Simulation summary

We ran DFT-r2SCAN on SrNi4As3 [P4/mmm] (remark: metallic, and in good metals electrons carry most of the heat) and found that its bulk over shear modulus is 3.28, its longitudinal sound speed is 4.39 km/s, its transverse sound speed is 2.04 km/s, its mean sound speed is 2.30 km/s, its Debye temperature is 269 K and its minimum lattice thermal conductivity is 0.72 W/(m K).